Computed values

compound; case; method; longest aluminum-carbon bond length in the adsorbate [angstrom]; carbon–hydrogen bond length in the adsorbate [angstrom]
Al(CH3)2 adsorbed on Al/Sc-terminated Al3Sc(111) precovered with 2.5 acac per nm²; 2.03 nm² cell, acac: acetylacetonate; rev-vdW-DF2; 1.99; 1.10